We ran r2SCAN meta-GGA on BaGaGeSb3 (P21/m) and found that its average distance between Ge and its 6 nearest neighbours is 3.089 Å.

When Ag2Sn2SiGe3Te8 (C2/m) is calculated with r2SCAN meta-GGA, the average distance between Ge and its 6 nearest neighbours is 2.973 Å and the average distance between Si and its 6 nearest neighbours is 2.889 Å.

When ZrGe3O8 (P2) is calculated with HSE06 hybrid DFT, the average distance between Ge and its 6 nearest neighbours is 1.909 Å and the average distance between Zr and its 6 nearest neighbours is 2.086 Å.

When Si5Ge3N16 (P-1) is calculated with HSE06 hybrid DFT, the average distance between Ge and its 6 nearest neighbours is 1.973 Å.